DFT-PBEsol gives vacancies created by randomly removing Rh atoms in rhodium silicide (#62) (6.0 per 100 lattice sites, or 12% of the Rh sites) a g(E_F), electronic density of states per atom at the Fermi level of 0.32 states/(eV atom).
DFT-PBEsol predicts that Ta60Si15N25 in the amorphous state (melt-quenched) (remark: a learned potential made the glass) has an electronic DOS N(ε_F) per atom of 0.46 states/(eV atom).